| formula | method | energy relative to the starting structure [eV] |
|---|---|---|
| Si: the Si(001) surface with 2 Cl and 1 Si added, structure b8b3fd | PBEsol | -0.32 |